Computed values

Within r2SCAN+rVV10, tBuOH adsorbed on bare Ge(100), with buckled dimers (p(2×2)) (intact molecule, surface coverage 0.78 nm^-2) is found to have a closest bonding distance of adsorbate O to surface Ge of 2.12 Å, a largest C-O bond length change, adsorbed minus free molecule of 0.055 Å and a largest change in C–C bond distance upon adsorption of -0.010 Å.